Calculated properties

Formula, Symmetry, Method, Lowest IR-active phonon frequency [cm^-1]
NiGa2O4, Imma, derived from displacements and Berry phases for the dielectric response (r2SCAN+U), 155
V3TiO9, "Cc, #9", derived from displacements and Berry phases for the dielectric response (r2SCAN+U), 53
jimboite (Mn3B2O6), -, derived from displacements and Berry phases for the dielectric response (r2SCAN+U), 107
VCa2O3, "P-3m1, #164", derived from displacements and Berry phases for the dielectric response (r2SCAN), 178
TiCaF5, "C2/c, #15", derived from displacements and Berry phases for the dielectric response (r2SCAN+U), 115
AlGdO3 perovskite, "Pnma, #62", derived from displacements and Berry phases for the dielectric response (r2SCAN), 129
Na4Mn3Sb2O10, P-1, derived from displacements and Berry phases for the dielectric response (r2SCAN+U), 38
CrFe3Zn2O8, "R-3m, #166", derived from displacements and Berry phases for the dielectric response (r2SCAN+U), 177
TiMnLiO4, "C2/c, #15", derived from displacements and Berry phases for the dielectric response (r2SCAN), 13
FeAs2S4, "Pnma, #62", derived from displacements and Berry phases for the dielectric response (r2SCAN), 51
MnCd3Te4, "Pmm2, #25", derived from displacements and Berry phases for the dielectric response (r2SCAN), 132
MgNi9O10, P-1, derived from displacements and Berry phases for the dielectric response (r2SCAN+U), 361
VSc3O6, "R-3, #148", derived from displacements and Berry phases for the dielectric response (r2SCAN), 300
MnMg2F6, "P4_2/mnm, #136", derived from displacements and Berry phases for the dielectric response (r2SCAN+U), 159
alpha-V2Cu3O8, -, derived from displacements and Berry phases for the dielectric response (r2SCAN+U), 88
Cu5V2O10, P21/c, derived from displacements and Berry phases for the dielectric response (r2SCAN+U), 35